Crystal, Symmetry, Case, Theory, Remark, Result, measured
intermetallic TiAg3, "P63/mmc, No. 194", "+2% equibiaxial strain in (0001), other strain components zero", GGA-PBEsol, without LO-TO splitting, highest phonon wavenumber at q = 0 (without LO–TO splitting) 197 cm⁻¹, -
indium gallium aluminum antimonide (In2GaAlSb4), "R3m, No. 160", -, WC, doubtful: it includes the strain energy of another functional's geometry, ΔHf -0.1 eV per atom, -
radium cadmium antimonide (RaCd2Sb2), "P-3m1, No. 164", -, GGA-PBEsol, -, bulk modulus B0 41 GPa, -
BeZnSe2, Pmn21, -, PET-MAD-S 1.6 (machine-learned potential), -, orientation-averaged phonon thermal conductivity at 300 K 18.81 W/m-K; direction-averaged lattice contribution to the thermal conductivity at 300 K with every element isotopically pure 20.33 W/m-K, -
B4 P3 Sb1, "Amm2, No. 38", [100] axis strained uniaxially by +1.5%, WC, -, calculated energy band gap 0.5 eV, -
ordered Rb0.5K2.5P, "P3m1, No. 156", +1.5% equibiaxial strain in (0001), HSE, -, strain component in the direction normal to (0001) -0.495 %, -
barium hafnium oxide (Ba4Hf3O10), "I4/mmm, No. 139", at 4 GPa, HSE, -, calculated energy band gap 5.2 eV, -
ordered In0.5Ga0.5P, "P3m1, No. 156", [1-100] axis strained uniaxially by -0.75%, PBEsol on HSE06 bands+SOC, -, "mean mobility of electrons over crystal directions at 300 K 2264 cm²/Vs; longitudinal electron mobility (parallel to stress, 300 K) 2475 cm²/Vs; μn (⊥ stress, avg., 300 K) 2159 cm²/Vs; directionally averaged hole mobility at 300 K 214.9 cm²/Vs; hole mobility parallel to the applied stress at 300 K 392.1 cm²/Vs; 300 K mobility of holes averaged over directions perpendicular to the stress 126.3 cm²/Vs", "In0.5Ga0.5P (alloy, F-43m): electron mobility = 3000 cm²/(V s) (2e+15 carriers per cm³, 300 K, n-type, undoped), hole mobility = 40 cm²/(V s) (1e+18 carriers per cm³, 300 K, p-type, Zn-doped)"
MgZnGeO4, Imma, -, GGA-PBEsol, -, average volume per atom 10 Å^3/atom, -
intermetallic ScIrCoGa, "F-43m, No. 216", -, vdW-DF3-opt1, -, average volume per atom 14 Å^3/atom, -
hafnium niobium tin sulfide (HfNbSnS6), "R3, No. 146", -, r²SCAN, -, density of states within about 0.2 eV of the Fermi energy 0.233 states/eV per atom, -
Mn4BC, I422, -, HSE, -, calculated energy band gap 0.0 eV, -
intermetallic Ta2Pb, "I4/mmm, No. 139", "-3.6% equibiaxial strain in (110), other strain components zero", GGA-PBEsol, without LO-TO splitting, highest phonon wavenumber at q = 0 (without LO–TO splitting) 187 cm⁻¹, -
magnesium aluminum gallium selenide (Mg3AlGaSe6), "R3m, No. 160", [1-100] axis strained uniaxially by -1.5%, rVV10, -, calculated energy band gap 0.0 eV, -
intermetallic V6Mo, "R-3, No. 148", -1.5% equibiaxial strain in (0001), GGA-PBEsol, -, density of states within about 0.2 eV of the Fermi energy 1.435 states/eV per atom; strain energy Es 3.807 meV atom⁻¹; ⟨σ∥⟩ (tension positive) -2.654 GPa, -
Ba2NbS2Se2, I4/mmm, -, r²SCAN, -, average volume per atom 28 Å^3/atom, -